Within rev-vdW-DF2, monoclinic Rb2PdAsP (No. 11) is found to have a Rb2PdP2–Rb2PdAs2 mixing energy (Cmcm endmembers as reference) of 6.345 meV/atom.

monoclinic Rb4Pd2As3P (No. 6) was studied in rev-vdW-DF2, where its Rb2PdP2–Rb2PdAs2 mixing energy (Cmcm endmembers as reference) equals 2.744 meV/atom.